DFT results

PNbS4 (space group I-4) (-2% biaxial strain in the (001) plane) was studied in PBEsol, where its energy difference ΔE with respect to the unstrained lattice equals 0.593 meV/atom and its half-trace of the in-plane stress tensor (compression negative) equals -0.197 GPa.
O4SiSn (space group I41md) (+2.4% equibiaxial strain in (001)) was studied in MACE-MPA-0 (machine-learned potential), where its energy difference ΔE with respect to the unstrained lattice equals 9.889 meV/atom and its half-trace of the in-plane stress tensor (compression negative) equals 6.010 GPa.
Within PET-OMAD-S+D3(BJ) (machine-learned potential), CaLiP (space group P-62m) (+2% (0001) biaxial strain, out-of-plane dimension fixed) is found to have an energy difference ΔE with respect to the unstrained lattice of 5.325 meV/atom and a half-trace of the in-plane stress tensor (compression negative) of 2.302 GPa.
MgO2Zn (space group Cmmm) (+1.6% (001) biaxial strain, out-of-plane dimension fixed) was studied in PBE+D3, where its energy difference ΔE with respect to the unstrained lattice equals 4.100 meV/atom and its half-trace of the in-plane stress tensor (compression negative) equals 3.178 GPa.
KRbS3 (space group Cmc21) (+1.5% strain applied along the [001] axis) was studied in LDA, where its energy difference ΔE with respect to the unstrained lattice equals 0.408 meV/atom and its tension-positive uniaxial stress equals 0.346 GPa.
Cd3MgO6Zn2 (space group P31m) (-1% strain applied along the [11-20] axis) was studied in MACE-MPA-0 (machine-learned potential), where its energy difference ΔE with respect to the unstrained lattice equals 0.372 meV/atom and its tension-positive uniaxial stress equals -0.815 GPa.
N8Nb7Ta (space group Fmm2) (-3% strain applied along the [001] axis) was studied in PBEsol, where its energy difference ΔE with respect to the unstrained lattice equals 16.38 meV/atom and its tension-positive uniaxial stress equals -16.45 GPa.
Within PET-OMat-S (machine-learned potential), NV (space group P63/mmc) (-1% equibiaxial strain in (0001)) is found to have an energy difference ΔE with respect to the unstrained lattice of 3.312 meV/atom and a half-trace of the in-plane stress tensor (compression negative) of -6.238 GPa.
A sheet of NbSe2 (+1.2% biaxial strain in its plane) was studied in PET-MAD-S 1.6 (machine-learned potential), where its energy difference ΔE with respect to the unstrained lattice equals 2.970 meV/atom and its mean normal membrane stress (tension positive) equals 1.108 N/m.
Si (space group Ia-3) (+2% (001) biaxial strain, out-of-plane dimension fixed) was studied in PBE, where its energy difference ΔE with respect to the unstrained lattice equals 9.431 meV/atom and its half-trace of the in-plane stress tensor (compression negative) equals 3.982 GPa.
ScInSi2O7 (space group C2) (+3% uniaxial strain along [010]) was studied in LDA, where its energy difference ΔE with respect to the unstrained lattice equals 3.774 meV/atom and its tension-positive uniaxial stress equals 3.571 GPa.
Within AM05, wurtzite InSb (-2% equibiaxial strain in (0001)) is found to have an energy difference ΔE with respect to the unstrained lattice of 8.239 meV/atom and a half-trace of the in-plane stress tensor (compression negative) of -1.921 GPa.
CuPt-ordered AsIn2P (-1.5% equibiaxial strain in (0001)) was studied in GFN1-xTB (tight binding), where its energy difference ΔE with respect to the unstrained lattice equals 3.865 meV/atom and its half-trace of the in-plane stress tensor (compression negative) equals -1.529 GPa.
HfMoN4Nb2 (space group P2/m) (+3% (001) biaxial strain, out-of-plane dimension fixed) was studied in MACE-MPA-0 (machine-learned potential), where its energy difference ΔE with respect to the unstrained lattice equals 35.95 meV/atom and its half-trace of the in-plane stress tensor (compression negative) equals 15.40 GPa.
Within PET-OMat-S (machine-learned potential), SrMn2As2 (space group P-3m1) (-1% biaxial strain in the (0001) plane) (remark: not the ground state) is found to have an energy difference ΔE with respect to the unstrained lattice of 0.897 meV/atom and a half-trace of the in-plane stress tensor (compression negative) of -0.668 GPa.
Within PBE, HgKO2Rb (space group I4mm) (+2.4% strain applied along the [001] axis) is found to have an energy difference ΔE with respect to the unstrained lattice of 2.252 meV/atom and a tension-positive uniaxial stress of 1.199 GPa.
Al12Sb3PAs8 (space group Cm) (+0.5% biaxial strain in the (001) plane) was studied in PET-OMAD-S (machine-learned potential), where its energy difference ΔE with respect to the unstrained lattice equals 0.428 meV/atom and its half-trace of the in-plane stress tensor (compression negative) equals 0.558 GPa.
A 2D slab of MoSe4W (+1.5% in-plane uniaxial strain perpendicular to the shortest lattice vector) was studied in PBE, where its energy difference ΔE with respect to the unstrained lattice equals 2.204 meV/atom and its uniaxial stress as force per unit width (positive for tension) equals 1.567 N/m.
Within PBE+D3, K5RbS6 (space group Amm2) (-1.5% equibiaxial strain in (100)) is found to have an energy difference ΔE with respect to the unstrained lattice of 1.834 meV/atom and a half-trace of the in-plane stress tensor (compression negative) of -0.624 GPa.
Within PBEsol, Cd2HgS4Zn (space group P3m1) (-2% strain applied along the [11-20] axis) is found to have an energy difference ΔE with respect to the unstrained lattice of 1.672 meV/atom and a tension-positive uniaxial stress of -1.064 GPa.
Within PBE, CdO2Zn (space group R3m) (+1% (11-20) biaxial strain, out-of-plane dimension fixed) is found to have an energy difference ΔE with respect to the unstrained lattice of 1.967 meV/atom and a half-trace of the in-plane stress tensor (compression negative) of 2.350 GPa.
Y2ScAlN4 (space group R3m) (+4.5% shear strain between [1-100] and [11-20]) was studied in PET-MAD-S 1.6 (machine-learned potential), where its energy difference ΔE with respect to the unstrained lattice equals 7.185 meV/atom and its shear stress σ_s equals 4.283 GPa.
Within PET-MAD-S 1.6+D3(BJ) (machine-learned potential), Ba2ZrTiO6 (space group Amm2) (+1% biaxial strain in the (100) plane) is found to have an energy difference ΔE with respect to the unstrained lattice of 1.993 meV/atom and a half-trace of the in-plane stress tensor (compression negative) of 2.251 GPa.
Within r2SCAN, O13Pb4Sb2Zr2 (space group Imm2) (-1.2% strain applied along the [100] axis) is found to have an energy difference ΔE with respect to the unstrained lattice of 1.436 meV/atom and a tension-positive uniaxial stress of -2.480 GPa.